{"formula": "(-111)-oriented monoclinic ZrO2 after surface hydroxylation (4.5 × 10¹⁴ OH/cm² in bridging sites)", "case": "Cl atom (in Cl4Ta; bonded to Ta, and to Zr of the surface; accepting an H bond from O; Cl-Ta 2.63 Å, Cl-surface Zr 2.75 Å) of the adsorbed product of the step O-H* + TaCl5 → O-TaCl4* + HCl, θ = 0.75 nm⁻²", "xc": "r2SCAN on r2SCAN+rVV10 geometries", "remark": "the product may have lower forms", "ground-state QTAIM charge of Cl [e]": -0.70, "Bader charge on core-ionised Cl, counting the hole's positive charge [e]": 0.02, "core-hole-induced increase in the adsorbate's Bader electron count (overestimates CT)": 0.24}
{"formula": "bare Si(111) reconstructed 2×2 with adatoms and rest atoms", "case": "Cl atom (in CH3AlCl; bonded to Al, and to Si of the surface) of reacted AlMe2Cl (split into CH3AlCl (on Si) and CH3 (on Si)), θ = 0.65 nm⁻²", "xc": "r2SCAN on r2SCAN+rVV10 geometries", "remark": "the real surface's full reconstruction is left out; other products may be lower", "ground-state QTAIM charge of Cl [e]": -0.80, "Bader charge on core-ionised Cl, counting the hole's positive charge [e]": -0.10, "core-hole-induced increase in the adsorbate's Bader electron count (overestimates CT)": 0.32}
{"formula": "(110) surface of tungsten with a 2×1 superstructure of oxygen in threefold hollows at half-monolayer coverage", "case": "Cl atom (in Cl3Hf; bonded to Hf; one of 2 alike) of reacted HfCl4 (split into Cl3Hf (on O and W) and Cl (on W)), θ = 0.88 nm⁻²", "xc": "r2SCAN on r2SCAN+rVV10 geometries", "remark": "other products may be lower", "ground-state QTAIM charge of Cl [e]": -0.62, "Bader charge on core-ionised Cl, counting the hole's positive charge [e]": 0.04, "core-hole-induced increase in the adsorbate's Bader electron count (overestimates CT)": 0.50, "range of initial-state Cl 2p3/2 core-level shifts among like atoms (max − min) [eV]": 0.15}
{"formula": "bare Pt(111) surface", "case": "Cl atom (bonded to Hf) of intact adsorbed HfCl4, θ = 0.94 nm⁻²", "xc": "r2SCAN on r2SCAN+rVV10 geometries", "ground-state QTAIM charge of Cl [e]": -0.59}
{"formula": "hydroxylated cubic bixbyite In2O3(111) (3.4 bridging OH/nm²)", "case": "Cl atom (in AlCl2; bonded to Al) of the adsorbed product of the step O-H* + AlCl3 → O-AlCl2* + HCl, θ = 0.56 nm⁻²", "xc": "r2SCAN on r2SCAN+rVV10 geometries", "remark": "the product may have lower forms", "ground-state QTAIM charge of Cl [e]": -0.81, "Bader charge on core-ionised Cl, counting the hole's positive charge [e]": 0.03, "core-hole-induced increase in the adsorbate's Bader electron count (overestimates CT)": 0.12}
{"formula": "β-Si3N4(0001) with 6.0 NH2 and 6.0 NH per nm²", "case": "Cl atom (in a molecule with no bond to the surface; bonded to Hf; one of 2 alike) of intact adsorbed HfCp2Cl2, coverage 0.67 per nm²", "xc": "r2SCAN on r2SCAN+rVV10 geometries", "ground-state QTAIM charge of Cl [e]": -0.66, "Bader charge on core-ionised Cl, counting the hole's positive charge [e]": 0.06, "core-hole-induced increase in the adsorbate's Bader electron count (overestimates CT)": 0.05, "range of initial-state Cl 2p3/2 core-level shifts among like atoms (max − min) [eV]": 0.17}
{"formula": "α-Al2O3", "sg": "R-3c, No. 167", "case": "Cl–Mg complex (Cl_O–Mg_Al), charge 0, atom: Cl with 3 Al at 2.12 to 2.24 Å, 1 Mg at 2.29 Å and 5 O at 2.70 to 2.71 Å, part of the defect", "xc": "r2SCAN", "Cl Bader charge q (ground state) [e]": -0.89}
{"formula": "TiN(111) with a full NH adlayer extending the nitrogen sublattice", "case": "Cl atom (bonded to Zr; accepting an H bond from N; one of 4 alike) of intact adsorbed ZrCl4, θ = 1.08 nm⁻²", "xc": "r2SCAN on r2SCAN+rVV10 geometries", "remark": "an idealized termination", "ground-state QTAIM charge of Cl [e]": -0.65, "Bader charge on core-ionised Cl, counting the hole's positive charge [e]": 0.02, "core-hole-induced increase in the adsorbate's Bader electron count (overestimates CT)": 0.44}
{"formula": "sphalerite (ZnS)", "case": "Cl–vacancy complex (Cl_S–Vac_Zn), charge -1, atom: Cl with 3 Zn at 2.44 Å, part of the defect", "xc": "r2SCAN", "Cl Bader charge q (ground state) [e]": -0.62}
{"formula": "bare Co(0001)", "case": "Cl atom (in ClHSi; bonded to Si) of reacted SiH3Cl (split into ClH2Si (on Co) and H (on Co)), coverage 1.19 per nm²", "xc": "r2SCAN on r2SCAN+rVV10 geometries", "remark": "other products may be lower", "ground-state QTAIM charge of Cl [e]": -0.74, "Bader charge on core-ionised Cl, counting the hole's positive charge [e]": -0.07, "core-hole-induced increase in the adsorbate's Bader electron count (overestimates CT)": 0.73}
{"formula": "TaSi2", "sg": "P6_222, No. 180", "case": "migration of the Cl interstitial, at the energy maximum along the 3D migration pathway, 5 Ta and 6 Si around Cl, host Si pushed off regular sites", "xc": "r2SCAN", "Bader charge on Cl [e]": -0.77, "V_Bader(Cl) [Å3]": 15.4}
{"formula": "OCH3-functionalized α-cristobalite SiO2(101) (4.9 groups/nm²)", "case": "Cl atom (in BCl2; bonded to B; one of 2 alike) of reacted BCl3 (split into BCl2 (on O) and CH3Cl (with CH3 from the slab, with no bond to the surface)), θ = 0.61 nm⁻²", "xc": "r2SCAN on r2SCAN+rVV10 geometries", "remark": "other products may be lower", "ground-state QTAIM charge of Cl [e]": -0.70, "Bader charge on core-ionised Cl, counting the hole's positive charge [e]": 0.05, "core-hole-induced increase in the adsorbate's Bader electron count (overestimates CT)": 0.14}
{"formula": "HfC", "sg": "Fm-3m, No. 225", "case": "Cl at an interstitial site (Cl_i), a further low-energy defect structure, host C dislodged to an off-lattice position by Cl taking its site, 6 Hf and 6 C around the Cl atom, which lies 0.04 Å from the closest ideal C site", "xc": "r2SCAN", "Bader charge on Cl [e]": -0.91, "V_Bader(Cl) [Å3]": 16.3}
{"formula": "Si0.5Ge0.5(100)-(2×1) with the dangling bond of every dimer atom saturated by one Cl", "case": "surface Cl atom (bonded to Hf of the adsorbate; level with the adsorbate-free surface's top heavy atom) beside reacted Hf(NMe2)4 (turned into C8H24ClHfN4 (with Cl from the slab, on Si)), θ = 0.82 nm⁻²", "xc": "r2SCAN on r2SCAN+rVV10 geometries", "remark": "one random arrangement of the alloy; other products may be lower", "ground-state QTAIM charge of Cl [e]": -0.70, "Bader charge on core-ionised Cl, counting the hole's positive charge [e]": -0.04}
{"formula": "bare Ta(110) surface", "case": "Cl atom (in Cl4Ta; bonded to Ta, and to 2 Ta of the surface; one of 2 alike) of the adsorbed product of the step TaCl5 → TaCl4* + Cl*, θ = 0.81 nm⁻²", "xc": "r2SCAN on r2SCAN+rVV10 geometries", "remark": "the product may have lower forms", "ground-state QTAIM charge of Cl [e]": -0.71, "Bader charge on core-ionised Cl, counting the hole's positive charge [e]": -0.14, "core-hole-induced increase in the adsorbate's Bader electron count (overestimates CT)": 0.66}
{"formula": "Ir(111) slab with a p(2×2) array of O adatoms in threefold fcc positions (¼ monolayer)", "case": "Cl atom (bonded to W; Cl-W 2.30 Å) of intact adsorbed WOCl4, θ = 0.98 nm⁻²", "xc": "r2SCAN on r2SCAN+rVV10 geometries", "remark": "partly dissociated, with a bond stretched by over 18%; at best metastable, as a reacted form is lower; a bond of the surface opens", "ground-state QTAIM charge of Cl [e]": -0.49, "Bader charge on core-ionised Cl, counting the hole's positive charge [e]": 0.06, "core-hole-induced increase in the adsorbate's Bader electron count (overestimates CT)": 0.76}
{"formula": "pristine hexagonal La2O3(0001)", "case": "Cl atom (bonded to 2 La of the surface) of reacted SiH2Cl2 (split into ClH2Si (on La and O) and Cl (on La)), θ = 0.83 nm⁻²", "xc": "r2SCAN on r2SCAN+rVV10 geometries", "remark": "other products may be lower", "ground-state QTAIM charge of Cl [e]": -0.78}
{"formula": "bare wurtzite ZnO(10-10)", "case": "Cl atom (bonded to 2 Zn of the surface) of the adsorbed product of the step SiCl3* → SiCl2* + Cl* (earlier: Si2Cl6 dissociates at its bond to SiCl3; SiCl3 = trichlorosilyl), coverage 0.75 per nm²", "xc": "r2SCAN on r2SCAN+rVV10 geometries", "remark": "the product may have lower forms", "ground-state QTAIM charge of Cl [e]": -0.60, "Bader charge on core-ionised Cl, counting the hole's positive charge [e]": 0.07, "core-hole-induced increase in the adsorbate's Bader electron count (overestimates CT)": 0.28}
{"formula": "bare, unpassivated NiSi(010) (space group No. 62, Pnma setting, b shortest)", "case": "Cl atom (bonded to Ga) of intact adsorbed GaCl3, θ = 0.89 nm⁻²", "xc": "r2SCAN on r2SCAN+rVV10 geometries", "remark": "the thin slab distorts; the surface is metastable, as it has a lower form; partly dissociated, with a bond stretched by over 18%; at best metastable, as a reacted form is lower; a charge-transfer final state, so the main line may lie higher", "Bader charge on core-ionised Cl, counting the hole's positive charge [e]": 0.07, "core-hole-induced increase in the adsorbate's Bader electron count (overestimates CT)": 0.64}
{"formula": "clean monoclinic HfO2(001) surface", "case": "Cl atom (bonded to Ta, and to Hf of the surface; Cl-Ta 2.40 Å, Cl-surface Hf 2.85 Å) of intact adsorbed TaCl5, θ = 0.95 nm⁻²", "xc": "r2SCAN on r2SCAN+rVV10 geometries", "remark": "the surface is metastable, as it has a lower form; at best metastable, as a reacted form is lower", "ground-state QTAIM charge of Cl [e]": -0.58, "Bader charge on core-ionised Cl, counting the hole's positive charge [e]": 0.04, "core-hole-induced increase in the adsorbate's Bader electron count (overestimates CT)": 0.19}
{"formula": "4H-SiC slab with a bare (11-20) face", "case": "Cl atom (in ClH2Si; bonded to Si, and to Si of the surface) of reacted SiH2Cl2 (split into ClH2Si (on C and Si) and Cl (on Si)), θ = 0.93 nm⁻²", "xc": "r2SCAN on r2SCAN+rVV10 geometries", "remark": "other products may be lower", "ground-state QTAIM charge of Cl [e]": -0.76, "Bader charge on core-ionised Cl, counting the hole's positive charge [e]": -0.06, "core-hole-induced increase in the adsorbate's Bader electron count (overestimates CT)": 0.28}
{"formula": "cuprite Cu2O", "case": "Cl–Cl complex (Cl_O–Cl_O), charge 0, atom: Cl with 6 Cu at 2.33 to 2.75 Å and 1 O at 2.84 Å, part of the defect", "xc": "r2SCAN", "Cl Bader charge q (ground state) [e]": -0.63}
{"formula": "TaB2", "sg": "P6/mmm, No. 191", "case": "one Cl atom captured by the B monovacancy, Cl adjacent to 1 B", "xc": "r2SCAN", "remark": "the real crystal is probably full of vacancies, unlike this ideal one", "Bader charge on Cl [e]": -1.03, "V_Bader(Cl) [Å3]": 13.3}
{"formula": "hydroxyl-covered anatase TiO2(001) with a terminal OH density of 4.7 × 10¹⁴ cm⁻²", "case": "Cl atom (bonded to Si; one of 2 alike) of intact adsorbed SiCl4, θ = 0.78 nm⁻²", "xc": "r2SCAN on r2SCAN+rVV10 geometries", "remark": "the real surface's full reconstruction is left out", "ground-state QTAIM charge of Cl [e]": -0.72, "Bader charge on core-ionised Cl, counting the hole's positive charge [e]": 0.03, "core-hole-induced increase in the adsorbate's Bader electron count (overestimates CT)": 0.17, "range of initial-state Cl 2p3/2 core-level shifts among like atoms (max − min) [eV]": 0.11}